1. Ca5Al2Si3O14 (C2/c): DFT-r2SCAN V/N 10 Å³/atom
2. PbSc2O2 (I4/mmm): DFT-r2SCAN E_form -2.7 eV atom⁻¹